Computed values

Formula; Space group; Case; Functional; Remark; Electron affinity [eV]
RuIn3; #136; (001)-oriented surface, RuIn termination above In, from the bulk band edges; DFT-HSE06; -; 3.9
PrMoO4Br; #2; (100)-oriented surface, O termination above O and Br, from the bulk band edges; DFT-HSE06; 4f levels left out; 4.8
Te3SeO8; P-1; (101) surface, ending in Te over O, from the bulk band edges; DFT-HSE06; -; 2.6
Lu3CuO6; #2; (1-10)-oriented surface, O termination above O and O, from the bulk band edges; DFT-r2SCAN; -; 5.5
beta-ZnP2; -; (001)-oriented surface, P termination above P and ZnP, from the bulk band edges; DFT-r2SCAN; -; 4.3
Rb2WCl6; C2/m; (20-1) surface, ending in RbCl3 over W, from the bulk band edges; DFT-HSE06; -; 4.3
Bi3GaO6; #36; (110)-oriented surface, O termination above Bi, O and Ga, from the bulk band edges; DFT-HSE06; -; 2.5
AgVTeO5; #14; (010)-oriented surface, Ag (out of AgO) termination above O (out of AgO), O, V, O, Te, O and O, from the bulk band edges; DFT-r2SCAN; -; 3.8